Computed values

LuZr3 in P4/mmm, tetragonal was studied in AM05, where its cell volume per atom equals 23.5 Å^3/atom.